Simulation summary

* Sr2CaMgCu4Sb4 (space group C2/m), +1% biaxial strain in the (001) plane, other dimensions held: DFT (r2SCAN) density of states within about 0.4 eV of the Fermi level 0.087 states/eV per atom, energy relative to the unstrained cell 1.942 meV/atom, mean in-plane stress, positive in tension 1.282 GPa
* Al12NbTiW2 (space group Pmmm): DFT (PBEsol) density of states within about 0.4 eV of the Fermi level 0.353 states/eV per atom, shear modulus (Hill average) 98.80 GPa, Young's modulus (Hill average) 239.2 GPa, Poisson's ratio (Hill average) 0.211, longitudinal speed of sound in a polycrystal 6.880 km/s, transverse speed of sound in a polycrystal 4.164 km/s
* S8Ta5 (space group C2/m), +1.6% (100) biaxial strain: r2SCAN+D3(BJ) density of states within about 0.4 eV of the Fermi level 0.345 states/eV per atom, energy relative to the unstrained cell 7.299 meV/atom, mean in-plane stress, positive in tension 4.064 GPa
* Cr2HfN (space group Cm): MS-B86bl (remark: doubtful) density of states within about 0.4 eV of the Fermi level 0.661 states/eV per atom, spin polarisation near the Fermi level 1.37 %, largest spin moment on one atom 2.693 μB